DFT results

[ωB97M-V//r2SCAN+rVV10] amorphous SiO2 with 4.1 OH/nm², reaction O-H* + Ru(EtCp)2 → O-Ru(EtCp)* + EtCpH (Ru(EtCp)2 = bis(ethylcyclopentadienyl)ruthenium) at a full inhibitor layer of (dimethylamino)trimethylsilane (bound by SiMe3(NMe2) + H* → SiC3H9* + C2H7N; 2.8 per nm²), less one molecule per cell,, simulation cell cross-section 1.45 nm² (remark: not checked against measurements; one patch of a glass that a learned potential made; the slab has a lower form): apparent barrier (transition state vs. separated reactants) = 1.85 eV, activation barrier relative to the adsorbed state = 2.74 eV, reaction energy before product desorption, relative to the separated reactants = 0.72 eV, overall energy change of reaction from isolated reactants to isolated products = 2.04 eV
[optB88-vdW//r2SCAN+rVV10] clean tungsten (110) surface, reaction Hf(NMe2)4 → Hf(NMe2)3* + NMe2* (Hf(NMe2)4 = tetrakis(dimethylamido)hafnium) at a full inhibitor layer of trimethoxy(phenyl)silane (bound by SiPh(OMe)3 → SiC9H13O3* + ½ H2; 1.3 per nm²), simulation cell cross-section 1.48 nm² (remark: not checked against measurements): apparent barrier (transition state vs. separated reactants) = -0.13 eV, activation barrier relative to the adsorbed state = 1.17 eV, change in transition-state energy on inhibition, inhibited minus uninhibited, most favourable site on each surface = 2.83 eV, reaction energy before product desorption, relative to the separated reactants = -1.13 eV
[ωB97M-V//r2SCAN+rVV10] amorphous Al2O3 with 7.2 OH/nm², reaction O-H* + AlMe2(OiPr) → O-AlMe2* + iPrOH (AlMe2(OiPr) = isopropoxodimethylaluminium) at a full inhibitor layer of aniline (bound by aniline + OH* → C6H6N* + H2O; 4.5 per nm²), less one molecule per cell,, simulation cell cross-section 1.11 nm² (remark: not checked against measurements; an unconfirmed saddle; one patch of a glass that a learned potential made; the slab has a lower form): apparent barrier (transition state vs. separated reactants) = -0.36 eV, activation barrier relative to the adsorbed state = 0.83 eV, change in transition-state energy on inhibition, inhibited minus uninhibited, most favourable site on each surface = 1.97 eV
[HSE06-D3(BJ)//r2SCAN+rVV10] hydroxylated monoclinic ZrO2(-111) with 4.5 bridging OH nm⁻², reaction O-H* + MoO2Cl2 → O-MoO2Cl* + HCl at a full inhibitor layer of butylphosphonic acid (bound by BuPO3H2 + OH* → PC4H10O3* + H2O; 4.5 per nm²), simulation cell cross-section 1.33 nm² (remark: not checked against measurements; from a constrained structure, not a true saddle; the reference layer relaxed to a lower form): apparent barrier (transition state vs. separated reactants) = 2.93 eV, activation barrier relative to the adsorbed state = 3.54 eV, change in transition-state energy on inhibition, inhibited minus uninhibited, most favourable site on each surface = 5.26 eV
[rev-vdW-DF2 on r2SCAN+rVV10 geometries] amorphous HfO2, reaction Hf-O + CH3OH → Hf-OCH3 + H-O of one molecule with one Hf-O bond, at one 2.4 Å bond picked for a low transition state, with the attacked Hf bonded to 6 O, and the leaving O to 4 Hf at angles of 88°, 122° and 132° to the bond (remark: barely checked against measurements; a learned potential made the glass; other bonds change too; probably about 0.2 eV too low, to judge by coupled cluster on molecules; the search is unsure in glasses with a metal; the attacked bond doesn't fully break): TS energy (relative to the isolated molecule and bare glass) = 1.05 eV, activation energy Ea from the lowest-energy pre-reaction state at the bond = 0.93 eV
[r2SCAN on r2SCAN+rVV10 geometries] silicon-rich hydrogenated amorphous silicon nitride (SiN:H) with 13% H (modelled as Si52N56H16), reaction Si-N + H2O → Si-OH + H-N of one molecule with one Si-N bond, at one 1.73 Å bond picked as typical, with the attacked Si bonded to 1 H, 2 N and 1 Si, and the leaving N to 3 Si at angles of 108° and 127° to the bond (remark: barely checked against measurements; the glass is a bond-switching model; probably about 0.2 eV too low, to judge by coupled cluster on molecules; the attacked bond doesn't fully break): TS energy (relative to the isolated molecule and bare glass) = 1.53 eV
[r2SCAN on r2SCAN+rVV10 geometries] amorphous phase of Si2N2O, reaction Si-N + H2O → Si-OH + H-N of one molecule with one Si-N bond, one reaction site picked for a low-lying product, bond length 1.87 Å, first shell of the attacked Si: 1 O and 3 N, of the leaving N: 3 Si at 89° and 153° to the bond (remark: barely checked against measurements; a learned potential made the glass; probably about 0.2 eV too low, to judge by coupled cluster on molecules; the highest of 2 saddles; a higher saddle may lie on the way): TS energy (relative to the isolated molecule and bare glass) = 0.89 eV, activation energy Ea from the lowest-energy pre-reaction state at the bond = 1.14 eV
[r2SCAN+rVV10] clean ruthenium (0001) surface, reaction HfI4 → HfI3* + I* at a full inhibitor layer of butanethiol (bound by BuSH → C4H9S* + ½ H2; 5.7 per nm²), less one molecule per cell,, simulation cell cross-section 1.57 nm² (remark: not checked against measurements; the top may be a constrained point on the way into the layer): apparent barrier (transition state vs. separated reactants) = 1.93 eV, change in transition-state energy on inhibition, inhibited minus uninhibited, most favourable site on each surface = 7.50 eV
[r2SCAN+rVV10] clean copper (111) surface, reaction AlMe2(OiPr) → AlMe(OiPr)* + Me* (AlMe2(OiPr) = isopropoxodimethylaluminium) at a full inhibitor layer of acetic acid (bound by AcOH → C2H3O2* + ½ H2; 6.7 per nm²), less one molecule per cell,, simulation cell cross-section 1.48 nm² (remark: not checked against measurements; an unconfirmed saddle; the inhibitors move aside, over an unknown barrier): apparent barrier (transition state vs. separated reactants) = -0.51 eV, activation barrier relative to the adsorbed state = 0.85 eV, change in transition-state energy on inhibition, inhibited minus uninhibited, most favourable site on each surface = 0.73 eV
[r2SCAN+rVV10] amorphous Si3N4 with 4.3 NH2 and 4.3 NH per nm², reaction N-H* + Hf(NMe2)4 → N-Hf(NMe2)3* + HNMe2 (Hf(NMe2)4 = tetrakis(dimethylamido)hafnium) at a full inhibitor layer of HCOOH (bound by HCOOH + NH2* → CHO2* + NH3; 4.3 per nm²), less one molecule per cell,, 1.16 nm² cell (remark: not checked against measurements; an unconfirmed saddle; its edge-sharing tetrahedra may be unusually reactive; one patch of a glass that a learned potential made; the slab has a lower form): apparent barrier (transition state vs. separated reactants) = -0.49 eV, activation barrier relative to the adsorbed state = 0.64 eV, change in transition-state energy on inhibition, inhibited minus uninhibited, most favourable site on each surface = 0.42 eV
[optB88-vdW//r2SCAN+rVV10] clean molybdenum (110) surface, reaction Mo(NMe2)4 → C8H23MoN4* + H* (by C-H scission; Mo(NMe2)4 = tetrakis(dimethylamido)molybdenum) at a full inhibitor layer of acetic acid (bound by AcOH → C2H3O* + O* + ½ H2; 3.9 per nm²), simulation cell cross-section 1.54 nm² (remark: not checked against measurements; an unconfirmed saddle): apparent barrier (transition state vs. separated reactants) = -0.11 eV, change in transition-state energy on inhibition, inhibited minus uninhibited, most favourable site on each surface = 3.31 eV
[r2SCAN+rVV10] OSG (SiCOH) with a Si-CH2-Si to Si-O-Si ratio of 1:3 (Si32C16O48H32 cell), reaction Si-C + H2 → Si-H + H-C of one molecule with one Si-C bond, one bond chosen as representative, 1.88 Å long, coordination 2 O + 2 C at the attacked Si and 2 H + 2 Si at the leaving C, angles to the bond at that C 107°, 108°, 118° (remark: barely checked against measurements; the glass is a bond-switching model; other bonds change too; probably about 0.2 eV too low, to judge by coupled cluster on molecules): TS energy (relative to the isolated molecule and bare glass) = 2.92 eV, activation energy Ea from the lowest-energy pre-reaction state at the bond = 3.03 eV